Simulation summary

HSE06, with r2SCAN's spin-orbit correction run on orthorhombic CdGaAsS (Pca21) finished: calculated absorber energy bandgap (Eg) in the photodiode = 1.65 eV
r2SCAN+U, with HSE06's ε∞ run on monoclinic CuTiO3 (Cc) finished: static εr = 25.3
DFT (r2SCAN) run on trigonal GdSiBO5 (P31) (remark: without scattering by spins) finished: phononic thermal conductivity κph parallel to the crystallographic a axis at 300 K from the BTE at the r2SCAN level = 3.13 W/mK, r2SCAN lattice thermal conductivity κL in the b direction at 300 K from the phonon Boltzmann equation = 3.13 W/mK, lattice thermal conductivity along the c axis at 300 K (BTE, r2SCAN) = 5.12 W/mK, average lattice thermal conductivity κL at 300 K without isotope scattering (Boltzmann transport equation, r2SCAN) = 3.82 W/mK, r2SCAN Boltzmann-transport lattice thermal conductivity κl along the best-conducting direction at 300 K = 5.12 W/mK
r2SCAN+rVV10 run on rhombohedral Li2Mg3Ge2Te6 (R-3m) finished: theoretical density = 5.01 g/cc, decomposition energy (negative if stable) = 78 meV atom⁻¹, cohesive energy per atom = 3.14 eV/atom
DFT (r2SCAN) run on hexagonal TiVC2 (P63/mmc) finished: cell volume per atom = 9.5 Å^3/atom
DFT (r2SCAN) run on CaHfV2O8 (I-4) finished: G-modulus = 60 GPa, Young's modulus E = 159 GPa
DFT (LDA) run on monoclinic TiPdAu3 (Cm) finished: G-modulus = 70 GPa, Young's modulus E = 189 GPa
r2SCAN+rVV10 run on cubic SiTe (P213) finished: net magnetization = 0.00 μ_B/atom